Computed values

Within rev-vdW-DF2, Al(dmap)I2(ads) → AlI<sub>2</sub>(ads) + dmap(ads) on Al-terminated NiAl(100) (dmap: 1-dimethylamino-2-propoxide) (remark: close to its periodic image, so may depend on the cell's size) is found to have an aluminum-oxygen distance in the activated complex (bond being broken) of 3.14 Å, an absolute value of the transition-state imaginary frequency, frozen slab of 84 cm^-1, a Q<sub>ads</sub>^TS (Bader, net) of -1.77 e and a zero-point vibrational energy correction to the forward reaction barrier of -0.04 eV.